Simulation summary

Q: What does rVV10 give for δ-GaSe (P63mc) (+2% uniaxial strain along [1-100])?
A: The strain energy E$_{s}$ is 2.424 meV per atom and the axial stress under uniaxial loading (tensile positive) is 1.510 GPa.

Q: What does PET-OMat-S+D3(BJ) (machine-learned potential) give for PbSb2O6-type CaSb2O6 (P-31m) (-4.5% biaxial strain in the (0001) plane)?
A: The strain energy E$_{s}$ is 55.83 meV per atom and the half-trace of the in-plane stress tensor (compression negative) is -15.12 GPa.

Q: What does GGA-PBEsol give for baddeleyite-type TiO$_{2}$ (+3% biaxial strain parallel to (001))?
A: The strain energy E$_{s}$ is 19.48 meV per atom and the half-trace of the in-plane stress tensor (compression negative) is 9.456 GPa.

Task: estimate the MACE-MPA-0 (machine-learned potential) result for Mg$_{2}$SSe (R$\bar{3}$m, No. 166) (-3% biaxial strain parallel to (0001)).
Answer: strain energy E$_{s}$ 17.43 meV per atom and half-trace of the in-plane stress tensor (compression negative) -5.139 GPa